DFT results

hexagonal gallium nitride, Va_N–Fe_Ga, charge +3, spin 5/2, about C3v symmetry, nucleus: Ga with 4 N at 1.91 to 2.00 Å and 1 Fe at 2.71 Å, 2.71 Å from the atom with the most spin, mean of 3 alike
functional: PBEsol on HSE06 geometries
remark: the isotropic part lacks core polarization
isotropic hyperfine parameter a(⁶⁹Ga): 6.00 MHz
⁶⁹Ga anisotropic hyperfine parameter b (A∥ = a + 2b): 1.33 MHz